Computed values

HfMo₂N₂Ti (space group Pm) by hybrid DFT (HSE06) -> heat of formation -0.88 eV/atom